Computed values

monoclinic AlGaIn4S3Se3 (No. 8) by r2SCAN+D3(BJ) => hole effective mass (harmonic mean over directions) 0.445 m_0
monoclinic GaIn5Se4Te2 (No. 8), two-dimensional structure, 2 layers by DFT (LDA) => hole effective mass (harmonic mean over directions) 1.327 m_0
tetragonal ordered CdSe0.5S0.5 (No. 115) by DFT-r2SCAN => hole effective mass (harmonic mean over directions) 0.297 m_0, Voigt–Reuss–Hill shear modulus 16.12 GPa, E_Hill 44.17 GPa, E_mix (ref. CdSe and CdS, both F-43m) 5.688 meV per atom, Poisson's ratio (Voigt–Reuss–Hill average) 0.370, longitudinal wave speed cL in a polycrystal 3.900 km/s
YTaBr7Cl (P1) by PBE+D3(BJ) (remark: doubtful) => hole effective mass (harmonic mean over directions) 1.637 m_0
3R-MoSSe (R3m), sheet, 1 layer by DFT (LDA) => hole effective mass (harmonic mean over directions) 0.670 m_0
monoclinic ordered MoS1.5Se0.5 (No. 11), two-dimensional structure, 1 layer by r2SCAN+D3(BJ) (remark: doubtful) => hole effective mass (harmonic mean over directions) 3.099 m_0
monoclinic Al4As3Ga2NP2 (No. 8) by r2SCAN+D3(BJ) => hole effective mass (harmonic mean over directions) 0.282 m_0
alpha-germanium monoselenide, two-dimensional structure, 3 layers by GLLB-SC (remark: doubtful) => hole effective mass (harmonic mean over directions) 0.254 m_0
cubic Ca4O3Se (No. 221) by DFT-PBEsol => hole effective mass (harmonic mean over directions) 0.568 m_0, Voigt–Reuss–Hill shear modulus 57.68 GPa, E_Hill 140.0 GPa, Γ-point frequency of the computational cell's topmost phonon branch 412.2 cm⁻¹, Poisson's ratio (Voigt–Reuss–Hill average) 0.214, longitudinal wave speed cL in a polycrystal 6.749 km/s
WSSe (P-3m1), sheet, 4 layers by rev-vdW-DF2 => hole effective mass (harmonic mean over directions) 0.731 m_0
Bi4Sb4Se6TeS5 (Pm) by PBE+D3(BJ) (remark: doubtful) => hole effective mass (harmonic mean over directions) 0.383 m_0
orthorhombic Cl2HfN2Ti (No. 25) by rev-vdW-DF2 (remark: doubtful) => hole effective mass (harmonic mean over directions) 0.429 m_0
trigonal AsB6P2Sb3 (No. 157) by DFT-PBEsol (remark: doubtful: the gap is so narrow that the bands may be inverted) => hole effective mass (harmonic mean over directions) 0.340 m_0
monoclinic Bi3Br4S4Sb (No. 6) by PBE+D3(BJ) => hole effective mass (harmonic mean over directions) 1.029 m_0, E_mix (ref. SbSBr and BiSBr, both Pnma) 0.887 meV per atom
tetragonal gold monoiodide (No. 138), two-dimensional structure, 1 layer by r2SCAN+rVV10 => hole effective mass (harmonic mean over directions) 0.410 m_0
rhombohedral PbSe2Zn (No. 160) by MS2 => hole effective mass (harmonic mean over directions) 0.420 m_0